DFT results

Task: estimate the r2SCAN+rVV10 result for a free-standing (001) film of 6 cation layers cut from antipolar orthorhombic (Pbca) ZrO2 (indexed on a 10.1 × 5.3 × 5.1 Å cell, at -1.5% biaxial strain, bare) (remark: not checked against measurements; it may have no barrier to the lower form; only metastable).
Answer: surface stress along the 5.18 Å cell edge (tensile positive) 2.10 N/m, surface stress perpendicular to the 5.18 Å cell edge (tensile positive) 2.15 N/m and absolute in-plane shear surface stress parallel to the 5.18 Å cell edge 0.00 N/m